Simulation summary

| Crystal | Symmetry | Method | Result |
|---|---|---|---|
| Pd2AgAu | I4/mmm, No. 139 | r²SCAN | N(EF) including spin-orbit coupling 0.45 per eV per atom |
| Ta2Pd3Se8 | Pbam, No. 55 | r²SCAN shifted to the HSE06 gap | calculated excess of the optical onset over the energy gap 0.07 eV; photon energy at which the direct absorption coefficient reaches 10 μm⁻¹ 1.58 eV; optical absorption coefficient for vertical transitions at a wavelength of 589 nm 38 per μm; theoretical maximum power conversion efficiency of a 0.5 μm thick solar cell from direct absorption 30.5 % |
| La2NiPtZn4 | Amm2, No. 38 | r²SCAN | bulk modulus K 79 GPa |
| Tl3Ce3US8 | R-3m, No. 166 | r²SCAN+rVV10 | mean net atomic charge of Tl from Bader analysis 0.62 e; mean net atomic charge of Ce from Bader analysis 1.88 e; mean net atomic charge of U from Bader analysis 2.12 e; mean net atomic charge of S from Bader analysis -1.20 e |